## B11 TiAu (P4/nmm), +3.38% shear strain between [110] and [001]
HSE12 results
calculated E$_{gap}$: 0.0 eV

## Y6Ge3SeS2 (C2/m)
HISS results
calculated E$_{gap}$: 0.0 eV

## MgCu$_{2}$SiO$_{3}$Se (Cm)
r²SCAN results
calculated E$_{gap}$: 0.7 eV

## Rb$_{4}$SnP$_{2}$ (R-3m)
r²SCAN-L results
calculated E$_{gap}$: 0.0 eV

## Hg5Se4Te (R3m)
AM05 results
calculated E$_{gap}$: 0.0 eV

## Co$_{2}$Al$_{2}$Si (P-3m1), +2% uniaxial strain along [0001], other dimensions held
PBEsol+DMFT results
calculated E$_{gap}$: 0.0 eV

## TeAsBr (P3m1)
PBE0 results
calculated E$_{gap}$: 2.3 eV

## MnFe$_{2}$Co$_{3}$ (P4/mmm), +1.2% biaxial strain in the (110) plane
HSE06 results
calculated E$_{gap}$: 0.0 eV

## WN$_{2}$ (P-6m2), -1.2% biaxial strain in the (10-10) plane
HSE06 results
calculated E$_{gap}$: 1.6 eV

## Al$_{2}$B$_{4}$As$_{5}$P (Cm)
HSE06 results
calculated E$_{gap}$: 0.7 eV

## SbNS2F6 (C2/m)
HSE06+D3(BJ) results
calculated E$_{gap}$: 3.5 eV

## H3SBr (R3m), +1.5% uniaxial strain along [1-100]
r²SCAN+D4 results
calculated E$_{gap}$: 4.8 eV

## InAlB$_{2}$N$_{4}$ (Pm), on the lattice of GaAlB2N4
evGW@r²SCAN results
calculated E$_{gap}$: 4.5 eV

## HfPdGe$_{2}$ (P4/mmm)
HSE06 results
calculated E$_{gap}$: 0.0 eV

## Ta$_{3}$B$_{2}$S (P6$_{3}$/mmc)
WC results
calculated E$_{gap}$: 0.0 eV

## SiC (Imm2), at 8 GPa
HSE06 results
calculated E$_{gap}$: 1.0 eV
measured: SiC (α (wurtzite), P63mc) at ambient pressure: band gap = 3.3 eV (indirect)

## ZrVB$_{4}$ (P6/mmm), 2 + 2 superlattice
HSE06 results
calculated E$_{gap}$: 0.0 eV

## Cu$_{2}$CdPbS$_{2}$Se$_{2}$ (C2), on the lattice of Cu2CdGeS2Se2
GGA-PBEsol results
calculated E$_{gap}$: 0.0 eV

## Be2CuInS4 (I-42m), on the lattice of Be2CuGaS4
HSE06 results
calculated E$_{gap}$: 3.2 eV

## Pd$_{2}$Au$_{2}$Sn (I4/mmm)
BEEF-vdW results
calculated E$_{gap}$: 0.0 eV

## Ga$_{2}$Al$_{2}$AsBi$_{3}$ (P3m1), on the lattice of Ga2Al2AsSb3
r²SCAN results
calculated E$_{gap}$: 0.0 eV

## BaAg$_{2}$Se$_{2}$ (P-3m1), on the lattice of SrAg2Se2
DD-r²SCANH results
calculated E$_{gap}$: 2.0 eV

## Cu4Si (Cmmm)
HSE06 results
calculated E$_{gap}$: 0.0 eV

## gurimite (Ba$_{3}$V$_{2}$O$_{8}$)
GGA-PBEsol results
calculated E$_{gap}$: 3.8 eV
measured: optical gap = 4.0 eV (rhombohedral, fundamental absorption boundary, optical absorption)